Calculated properties

A neutral P-on-Hg antisite defect in Sr2HgPBi (space group No. 11) (relative to the pure elements, supercell of 30 atoms) was studied in MACE-MPA-0 (machine-learned potential), where its energy of formation equals 0.65 eV.

Within r2SCAN, a neutral Ni monovacancy (site 3 of 5) in VNi14Ge (space group No. 123) (relative to the pure elements, supercell of 32 atoms) (remark: doubtful) is found to have an energy of formation of 1.77 eV.

Within HSE06, a neutral native Cd interstitial in Cd7HgS7Se (space group No. 8) (relative to the pure elements, supercell of 32 atoms) (remark: doubtful: it includes the strain energy of another functional's geometry) is found to have an energy of formation of 1.21 eV.

Within HSE06, a neutral As-on-Sb antisite defect (site 1 of 2) in ordered InAs0.25Sb0.75 (space group No. 121) (relative to the pure elements, supercell of 32 atoms) (remark: doubtful: it includes the strain energy of another functional's geometry) is found to have an energy of formation of -0.04 eV.

Within PBEsol, a neutral Ga monovacancy in LaCu3Ga4 (space group No. 123) (relative to the pure elements, supercell of 32 atoms) is found to have an energy of formation of 1.75 eV.

A neutral Zn vacancy (site 2 of 4) in ScHf3Zn8 (space group P3m1) (36-atom cell, from the pure elements) was studied in HSE06 (remark: doubtful: it includes the strain energy of another functional's geometry), where its energy of formation equals 1.97 eV.

A neutral Sb-on-vanadium antisite defect in NbVGe2Sb2 (space group No. 99) (relative to the pure elements, supercell of 24 atoms) was studied in r2SCAN, where its energy of formation equals 4.75 eV.

A neutral Ge vacancy in Sr3GeSe4 (space group Pmn21) (32-atom cell, from the pure elements) was studied in r2SCAN (remark: doubtful: the cell, or its vacuum, may be too small for this result), where its energy of formation equals 1.20 eV.